Simulation summary

According to optPBE-vdW, TaTiO4 [Cmc2_1] (remark: doubtful: it includes the strain energy of another functional's geometry) has a heat of formation of -2.9 eV/atom.
At the PET-OMat-S (machine-learned potential) level, CdPd2 [P6_3/mmc] shows a mean atomic volume of 17 Å³ per atom.
At the DFT-PBEsol level, Al2In3PSb4 [Cm] shows a heat of formation of -0.1 eV/atom.
According to DFT-PBEsol, Co6V5Si [Cmmm] has a net spin moment of 0.8 Bohr magnetons per atom.
According to SevenNet-l3i5 (machine-learned potential), BiHfSr2O6 [P2_1/c] has a heat of formation of -2.6 eV/atom.
At the BLYP level, Pt2Ge3 [P-3m1] shows a heat of formation of -0.1 eV/atom.
According to GW (G0W0@HSE06), Zn4BeMgS6 [Cm] (ε_[100] = +1%, uniaxial) has a computed VBM–CBM gap of 4.5 eV.
According to DFT-PBEsol, Cu2SrBaS2F2 [P4mm] has a bulk modulus of 72 GPa.
At the r2SCAN+D3(BJ) level, W3ZrS7Te [P3m1] (-0.8% biaxial strain in the (0001) plane) shows a density of states N(E) averaged over approximately E_F ± 0.4 eV of 0.148 states/eV per atom, a strain energy per atom of 2.146 meV/atom and an average of the two in-plane principal stresses (tension taken as positive) of -2.113 GPa.
According to DFT-r2SCAN, InBaO3 [Pm-3m] has a lattice parameter along the a axis of 4.223 Å, a density ρ of 6.616 g/cm3 and a ⟨d_NN⟩ of 2.287 Å.
At the PBE+U level, CaFe2O4-type Gd2BaO4 shows a highest spin moment of any atom of 6.840 μ_B.
According to DFT-r2SCAN, Hf3C2N [P-3m1] has a single-crystal elastic constant C33 of 514.1 GPa, a single-crystal elastic constant C44 of 202.4 GPa, a Poisson's ratio ν_H in the Hill approximation of 0.187, a longitudinal acoustic velocity (polycrystalline average) of 6.358 km/s, a polycrystalline transverse sound velocity of 3.943 km/s and a Debye temperature derived from elastic moduli of 561.9 K.